DFT results

Crystal; Symmetry; Case; Functional; Remark; Result; measured
N2SeTh2; P-3m1, #164; -; DFT (r2SCAN); -; energy of formation -2.2 eV/atom; -
Ir2PdZn3; P4/mmm; -; hybrid DFT (HSE06); -; density of states within about 0.4 eV of the Fermi level 0.316 states/eV per atom; -
Cd2MnI6; P-31m; -; HSE06+BSE; -; "binding energy of the lowest direct exciton 0.590 eV; energy of the lowest bright exciton 3.079 eV; refractive index at 589 nm with excitons 2.399"; -
Mg2Cd2STe3; Cm; -2.4% biaxial strain in the (001) plane; DFT-PBEsol; -; lowest optical phonon at the zone centre (negative if imaginary) 28.06 cm⁻¹; -
CHf3O2; Immm, #71; +2% biaxial strain parallel to (001), zero out-of-plane strain; SCAN; -; density of states within about 0.2 eV of the Fermi level 0.303 states/eV per atom; -
Hf2Se6Sn; P-3m1, #164; ε_biax = +1.5% in the (0001) plane; DFT (LDA); -; "energy relative to the unstrained cell 4.673 meV/atom; mean in-plane stress, positive in tension 2.047 GPa"; -
ZrGe; P63/mmc; -; rSCAN; -; calculated band gap 0.0 eV; ZrGe (Pnma): band gap = 0 eV (metallic, no gap)
CaCoGe2Mn; I-4m2, #119; ε_biax = +1.5% in the (001) plane; DFT (r2SCAN); without LO-TO splitting; top optical phonon 254 cm-1; -
cubic potassium cesium antimonide; -; -; SCAN; -; calculated smallest direct gap 1.478 eV; band gap = 1.0 eV (cubic, AlCu2Mn type, p-type)
gallium tantalate; F-43m, #216; -; DSH; -; calculated smallest direct gap 9.335 eV; -
zinc-blende Si0.5Ge0.5; -; ε_biax = +1.5% in the (111) plane; PBEsol on HSE06 bands + SOC; -; "electron mobility at 300 K (mean over directions) 666.9 cm²/(V s); electron mobility at 300 K (in the strained plane, on average) 742.6 cm²/(V s); electron mobility at 300 K (normal to the strained plane) 515.6 cm²/(V s); hole mobility at 300 K (mean over directions) 3149 cm²/(V s); hole mobility at 300 K (in the strained plane, on average) 1222 cm²/(V s); hole mobility at 300 K (normal to the strained plane) 7004 cm²/(V s)"; -
CdPb6Se7; I4/mmm, #139; -; GFN1-xTB (tight binding); -; lowest optical phonon at the zone centre (negative if imaginary) 14.34 cm⁻¹; -
AsFeNi; P-62m, #189; -; PBEsol+SOC; not the ground state; net moment 0.7 μB/atom; -
Ga2Ru; Fddd, #70; at 4.5 GPa; DFT-PBEsol; without LO-TO splitting; top optical phonon 310 cm-1; -
Cs2SrRuO6; Fm-3m; -; DFT (LDA); -; energy of formation -1.8 eV/atom; -
BaCdCu2P2; P-3m1; -; DFT (r2SCAN); -; calculated band gap 0.0 eV; -
CuNV3; Pm-3m, #221; -; PET-OMat-S (machine-learned potential); -; "shear modulus (Hill average) 55.17 GPa; Young's modulus (Hill average) 152.3 GPa; elastic constant C11 356.2 GPa; elastic constant C12 138.9 GPa; elastic constant C44 33.77 GPa; Poisson's ratio (Hill average) 0.380"; -
ScNb2Mn3; P4/mmm; -; DFT (LDA); -; net moment 0.4 μB/atom; -
CaGaN; P42/mmc, #131; -; SCAN+rVV10; -; density of states within about 0.2 eV of the Fermi level 0.318 states/eV per atom; -
Pd4Ni; I4/mmm; +1% uniaxial strain along [110]; MACE-MPA-0 (machine-learned potential); -; volume 15 Å³/atom; -
AgBaH6Ir; F-43m, #216; at the lattice parameters of NaBaIrH6; HSE06+BSE; -; "binding energy of the lowest direct exciton 0.634 eV; energy of the lowest bright exciton 3.974 eV; refractive index at 589 nm with excitons 2.410"; -
Hg2MgSe2Te; Imm2, #44; -; vdW-DF-C09; doubtful: it includes the strain energy of another functional's geometry; energy of formation -0.5 eV/atom; -
IInO6Sr; P312, #149; -; DFT (LDA); -; mean electron mass 0.45 m_e; -
ordered Sr1.5Ca0.5SO; P4/mmm, #123; -; DFT-PBEsol; -; mean electron mass 0.41 m_e; -